Calculated properties

* hexagonal La2O3 (P-3m1), Ge on La's site next to Ge on La's site, charge +1, spin 1/2, about C1 symmetry, nucleus: La with 7 O at 2.34 to 2.76 Å, 3.44 Å from the atom with the most spin, mean of 2 alike: HSE06 (remark: this charge is never the stable one; the isotropic part lacks core polarization) isotropic ¹³⁹La hyperfine coupling a 16.7 MHz, axial ¹³⁹La hyperfine coupling b (A∥ = a + 2b) 1.94 MHz
* hafnium zirconium oxide (HfZrO4) (Pc), La_Zr–La_Zr, polar orthorhombic phase, Hf and Zr in alternate (001) planes, charge -1, spin 1/2, about C1 symmetry, nucleus: La with 8 O at 2.23 to 2.97 Å, part of the defect, 5.79 Å from the atom with the most spin: DD-PBE0 on HSE06 geometries (remark: this charge is never the stable one; the isotropic part lacks core polarization) isotropic ¹³⁹La hyperfine coupling a -0.44 MHz, axial ¹³⁹La hyperfine coupling b (A∥ = a + 2b) 0.13 MHz